r2SCAN on HSE06 geometries predicts that the (Mg$_\text{C}$–Sn$_\text{C}$) defect complex in C (No. 227) (charge -1, spin 1/2, about C1 symmetry, nucleus: C with 3 C at 1.49 to 1.53 Å and 1 Mg at 2.00 Å, 2.14 Å from the atom with the most spin) has a net spin within the atom's Voronoi cell of 0.291 electrons.